Simulation summary

## Si₅Zr₃ (space group P6̄2m)
vdW-DF-C09 results
mean density of states in a window of roughly ±0.2 eV centred on EF: 0.545 states/eV per atom

## Ge₂LaNi₂Zr (space group P3̄m1)
DFT (PBEsol) results
mean density of states in a window of roughly ±0.2 eV centred on EF: 0.597 states/eV per atom